First-principles data

| Formula | Space group | Case | Method | Remark | Result | experimental value |
|---|---|---|---|---|---|---|
| Mn-Sn compound MnSn₄ | Im3̄m | - | r2SCAN | - | ΔH_f 0.09 eV atom⁻¹ | - |
| Ba₃Bi₄O₁₂ (barium bismuth oxide) | Im3̄ | - | PBEsol | - | ΔH_f -1.66 eV atom⁻¹ | - |
| YWB₄ (yttrium tungsten boride) | Cmmm | - | r2SCAN | - | D_calc 8.24 g/cm3; signed distance to the hull of all other phases (positive above) 7 meV atom⁻¹; cohesive energy 6.77 eV atom⁻¹; total DOS at the Fermi energy 0.05 per eV per atom | - |
| Ca-Cu-Au compound CaCu₄Au | P6̄m2 | - | r2SCAN | - | ρ(300 K) for 8 nm × 8 nm wire from r2SCAN 12.7 μΩ·cm | - |
| Tl₂Ag₂HgZn₃As₄Se₁₂ | P1 | - | r2SCAN | - | D_calc 5.90 g/cm3; signed distance to the hull of all other phases (positive above) -6 meV atom⁻¹; cohesive energy 2.75 eV atom⁻¹ | - |
| MnWO4 | P2/c | gap: HSE06, wavelength: 193, thickness: 500 | an independent-particle absorption spectrum (r²SCAN, shifted to HSE06's gap) | - | theoretical absorption onset offset E_onset − E_g 0.11 eV; refractive index at 193 nm 2.64; birefringence Δn at 193 nm 0.439 | refractive index 2.22 (huebnerite, at 589 nm), size of the birefringence 0.13 (hübnerite, single crystal, at 589 nm) |
| LuSb₃O₆ | R3̄ | gap: HSE06, wavelength: 589, thickness: 500 | r²SCAN with independent particles and HSE06's gap, at 589 nm | - | real part of the refractive index at 589 nm (provided the direct gap exceeds the photon energy) 2.27; refractive-index anisotropy Δn at 589 nm (when below the direct energy gap) 0.077 | - |
| K₆Na₆WO₆ (potassium sodium tungsten oxide) | R3̄ | - | r2SCAN | - | bulk elastic modulus 10 GPa | - |
| Zn₂CrTa₂O₈ (zinc chromium tantalum oxide) | P1̄ | - | Boltzmann equation in r²SCAN+U | - | relative contribution of phonon coherences to the lattice thermal conductivity at 300 K (BTE, r2SCAN+U) 13.00 %; mean fractional phonon linewidth ⟨Γ/ω⟩ at T = 300 K from r²SCAN+U 2.5 % | - |
| ReTeS | F4̄3m | - | HSE06 | - | theoretical E_g 0.61 eV | - |
| hexagonal barium titanate | - | - | r²SCANh, of the electrons alone, at long wavelengths | - | double refraction 0.060; refr. index 2.259 | refractive index 2.2 (hexagonal, mean index); BaTiO3 (P4mm): size of the birefringence 0.064 (single crystal, at 600 nm) |
| CsLaZnTe₃ (cesium lanthanum zinc telluride) | Cmcm | - | r2SCAN | - | theoretical E_g 1.99 eV | band gap 2.12 eV (orthorhombic, approximate) |
| In₇Ge₂P₇(101̄1) surface | R3m | - | r²SCAN+rVV10 | - | surface energy 1.00 J m-2 | - |
| InGa3Sb4 | I-42m | - | r2SCAN | - | net magnetization 0.00 μB per atom | - |
| LiBaTe2 | P4/nmm | - | r²SCAN+rVV10 | - | modulus of elasticity in shear 17 GPa; Young's modulus 43 GPa | - |
| Si₃B₃O₉N | P6̄c2 | - | GW (G₀W₀@r²SCAN) | - | theoretical E_g 8.00 eV | - |
| CaMgO₂ (calcium magnesium oxide) | R3̄m | - | r2SCAN | - | volume per atom 11.5 Å³ per atom | - |
| Mg2Mn3O8 | R-3m | temperature: 300 | Boltzmann equation in r²SCAN | without scattering by spins | BTE-calculated mean phonon thermal conductivity κ_ph at 300 K using the r²SCAN functional 22.50 W m-1 K-1; lattice thermal conductivity along the least conductive direction at 300 K (r2SCAN) 15.9 W m-1 K-1; ratio of κ_L in the most conductive direction to that in the least conductive at 300 K (Boltzmann transport, r²SCAN) 1.62 | - |
| NbRuB₂ (niobium ruthenium boride) | Pmc2₁ | - | PBEsol | - | modulus of elasticity in shear 115 GPa; Young's modulus 303 GPa | - |
| HgZn2Be7Te10 | P-4m2 | (100) surface | r²SCAN+rVV10 | - | surface energy 0.48 J m-2 | - |
| Ga₂TeSe₂(1 0 0) surface | Imm2 | - | r²SCAN+rVV10 | - | surface energy 0.41 J m-2 | - |
| Li2MgSe2 | P-3m1 | start: r²SCAN | GW (G₀W₀@r²SCAN) | - | theoretical E_g 4.67 eV | - |
| CdZn₂Sb₃ (cadmium zinc antimonide) | P2₁/c | - | r2SCAN | - | D_calc 6.15 g/cm3; cohesive energy 2.01 eV atom⁻¹ | - |
| Be₂C (beryllium carbide) | Fm3̄m | - | G0W0 with the Wannier-Mott model (from r²SCAN) | with the binding by the Wannier-Mott model | lowest direct exciton energy (G0W0+BSE) 5.52 eV | - |